Calculated properties

r²SCAN gives the 193Ir Mössbauer parameters of Nb2VIr (space group Ama2) a nuclear quadrupole splitting of Ir of -0.36 mm/s, an iridium electric field gradient (V_zz) of -2.25 ×10²¹ V/m² and an asymmetry parameter of the electric field gradient at Ir of 0.56.
r²SCAN predicts that Sc3HfIr2 (space group Pmc21) has an asymmetry parameter of the electric field gradient at Hf of 0.50.
r2SCAN+SOC predicts that MgHf3Co4 (space group R-3m) has a magnetocrystalline anisotropy coefficient of 0.57 MJ/m³, a magneto-crystalline anisotropy energy E_MCA of 0.11 meV per magnetic atom, a magnetic anisotropy field H_K of 7.0 T, a magnetic hardness parameter of 4.11 and a theoretical maximum energy product of 8 kJ/m³.
r2SCAN+rVV10 predicts that BaSr2Ir (space group Cm) has a magnitude of C_Q(Ir) of 101 MHz and a frequency of the uppermost Ir NQR line of 51.4 MHz.
r2SCAN with HSE06 band edges predicts that interstitial Ba (Ba_i) in BaAl4O7 (space group Pnma) (remark: further charges may be stable) has a (2+/+) defect level below the bottom of the conduction band of 0.76 eV.
r2SCAN with HSE06 band edges predicts that F incorporated on the O sublattice (F_O) in Cu2O (cuprous oxide) (space group Pn-3m) (defect formation energy minimized over growth conditions) has a defect formation energy ΔH_D,q (q = +1, E_F = E_V) of 1.33 eV, a defect formation energy ΔH_D,q (q = 0, E_F = E_V) of 1.59 eV and a defect formation energy ΔH_D,q (q = -1, E_F = E_V) of 2.61 eV.
r2SCAN+rVV10 gives Sr2Sn2N (space group P21/m) a C15 of -1.2 GPa.
HSE06+SOC predicts that Cu2CdSnSe2S2 (space group Fmm2) has an intrinsic a-axis conductivity normalised by the relaxation time τ at 600 K of 0.0012 ×10¹⁸ per Ω m s, an intrinsic a-axis conductivity normalised by the relaxation time τ at 900 K of 0.033 ×10¹⁸ per Ω m s, a b-axis electrical conductivity per relaxation time σ/τ of the undoped material at 600 K of 0.0013 ×10¹⁸ per Ω m s, a b-axis electrical conductivity per relaxation time σ/τ of the undoped material at 900 K of 0.036 ×10¹⁸ per Ω m s, a σ_cc/τ at zero doping and T = 600 K of 0.0014 ×10¹⁸ per Ω m s and a σ_cc/τ at zero doping and T = 900 K of 0.038 ×10¹⁸ per Ω m s.
r²SCAN gives NbMoRhPt (space group Pmmm) an asymmetry parameter of the electric field gradient at Nb of 0.43, a molybdenum electric field gradient (V_zz) of 1.67 ×10²¹ V/m² and an asymmetry parameter of the electric field gradient at Mo of 0.56.
r²SCAN gives Ca2Ni2Au (space group Immm) a gold electric field gradient (V_zz) of 24.2 ×10²¹ V/m², an asymmetry parameter of the electric field gradient at Au of 0.80, a magnitude of C_Q(Au) of 320 MHz and a frequency of the uppermost Au NQR line of 176 MHz.
r²SCAN gives NbIr2Pt (space group P4/mmm) a magnitude of C_Q(Ir) of 102 MHz, a frequency of the uppermost Ir NQR line of 54.5 MHz, a platinum electric field gradient (V_zz) of -0.39 ×10²¹ V/m² and an asymmetry parameter of the electric field gradient at Pt of 0.00.
r2SCAN+SOC predicts that Co3Pt (space group Pmmm) has a Pt orbital moment for magnetization along the b axis of 0.085 Bohr magnetons and an orbital moment of Pt for c-axis magnetisation of 0.095 Bohr magnetons.